Simulation summary

We ran HSE06 on a (110)-oriented surface of Cs2SrSn2S4 (cesium strontium tin sulfide) (C2/m) (7.9 Å film) and found that its conduction band minimum below the vacuum level is 2.1 eV.
We ran LDA on the (10-10) surface of Pb3Sn3S2Se4 (P-3m1) (3.6 Å film) and found that its conduction band minimum below the vacuum level is 4.2 eV.
When a (11-20)-oriented surface of Pb2SnSTe2 (P3m1) (8.8 Å film) is calculated with PBEsol, the conduction band minimum below the vacuum level is 3.8 eV.
We ran HSE06 on a film with its surfaces parallel to the (10-10) planes of Cs2CaCdI6 (cesium calcium cadmium iodide) (about 7 Å thick, with Cl for the outermost I) and found that its conduction band minimum below the vacuum level is 2.0 eV.
When a (010)-oriented surface of Cu2HgIn2S5 (copper mercury indium sulfide) (Cm) (5.9 Å film) is calculated with HISS, the conduction band minimum below the vacuum level is 4.7 eV.
We ran HSE06 on a film with its surfaces parallel to the (110) planes of Bi3SbS6 (about 8 Å thick (on the ordered crystal's own axes), with Te for the outermost S) and found that its conduction band minimum below the vacuum level is 4.4 eV.
When a (110)-oriented surface of Pb3SnSe3Te (P4mm) (6.3 Å film) is calculated with HISS, the conduction band minimum below the vacuum level is 3.0 eV.
When a sheet of plumboselite (Pb3SeO5) (Cmc21) (2 layers) is calculated with r2SCAN, the conduction band minimum below the vacuum level is 2.3 eV.
When a (110)-oriented surface of Rb2PdF3Br (Amm2) (7.2 Å film) is calculated with r2SCAN (remark: doubtful: the cells may differ in a second way, such as a distortion that only some of them made, so their differences needn't come from the stated change), the conduction band minimum below the vacuum level is 3.2 eV.
We ran HSE06 on a (010)-oriented surface of CsHgBrI2 (P21/m) (10.1 Å film) and found that its conduction band minimum below the vacuum level is 3.4 eV.
We ran SG4 on a (100)-oriented surface of stannite Cu2CdGeS4 (13.6 Å film) and found that its conduction band minimum below the vacuum level is 5.0 eV.
We ran r2SCAN+D3(BJ) on a (110)-oriented surface of cubic CaZrF6 (Fm-3m) (12.0 Å film) and found that its conduction band minimum below the vacuum level is 2.8 eV.
We ran r2SCAN+SOC on a (100)-oriented surface of BeCu2Br4 (beryllium copper bromide) (I-42m) (8.4 Å film) and found that its conduction band minimum below the vacuum level is 3.1 eV.
We ran HSE06 on a (100)-oriented surface of Cs2CuAuCl6 (cesium copper gold chloride) (I4/mmm) (10.7 Å film) and found that its conduction band minimum below the vacuum level is 4.8 eV.
We ran HSE12 on a (11-20)-oriented surface of NaLi2LaP2 (sodium lithium lanthanum phosphide) (P-3m1) (4.3 Å film) and found that its conduction band minimum below the vacuum level is 2.1 eV.
We ran r2SCAN on a (11-20)-oriented surface of Ga3AlAs3Sb (R3m) (6.1 Å film) and found that its conduction band minimum below the vacuum level is 4.8 eV.